Calculated properties

Within DD-r2SCAN, an Y_Hf center in orthorhombic HfO2 (Pca21) (μ_tot(q = 0) = 1 μB, μ_tot(q = -1) = 0 μB) (remark: the same atoms are lower as another defect) is found to have a ΔQ (0/-1) of 3.41 amu^½ Å and a maximum ionic displacement between the 0 and -1 charge states of 0.16 Å. Within r2SCAN, interstitial C next to interstitial H in diamond cubic Si (Fd-3m) (net spin 1 μB at charge 0 and 0 μB at charge -1) (remark: one charge would lose its carrier to a band) is found to have a ΔQ (0/-1) of 2.18 amu^½ Å and a maximum ionic displacement between the 0 and -1 charge states of 0.30 Å. Within HISS, Rh on Si's site in beta-Si3N4 (P63/m) (net spin 2 μB at charge -1 and 3 μB at charge -2) is found to have a ΔQ (-1/-2) of 1.73 amu^½ Å and a maximum ionic displacement between the -1 and -2 charge states of 0.18 Å. The Sn_Si–V_O complex in quartz (SiO2) (P3221) (μ_tot(q = 0) = 0 μB, μ_tot(q = -1) = 1 μB) was studied in HISS, where its ΔQ (0/-1) equals 5.90 amu^½ Å and its maximum ionic displacement between the 0 and -1 charge states equals 0.54 Å.